Calculated properties

r2SCAN + T-matrix and Boltzmann transport gives rhodium incorporated on the silicon sublattice (Rh_Si) in 4H-SiC (4H polytype, Si(h) site, q = +1, no phonon-carrier scattering, directionally averaged) (remark: this method missed its lab check on dopants that give free carriers; the defect's scattering is probably a little low) a lattice thermal conductivity κL (300 K, 1e17 defects/cm³) of 424 W m-1 K-1, a lattice thermal conductivity at 300 K for a defect concentration of 1 × 10¹⁸ cm⁻³ of 397 W m-1 K-1, a κph (T = 300 K, n_def = 1 × 10¹⁹ cm⁻³) of 314 W m-1 K-1 and a κL at 300 K with 1 × 10²⁰ defects/cm³ of 173 W m-1 K-1. r2SCAN gives interstitial O in a stack of monoclinic HfO2(010) between Mo(110) electrodes with 5.6 more O per nm² (in monoclinic HfO₂, 3.8 Å from the outermost electrode plane at interface 1, 9.4×10¹³ cm⁻²) (remark: one site in one model; the defect moves or rebonds away from this site) a number of electrons donated to the metal gate by the defect, Bader partitioning of -0.96, a qB(O), the net Bader charge of -1.34 e and a nearest-neighbor distance of the O atom, to Hf of 2.07 Å.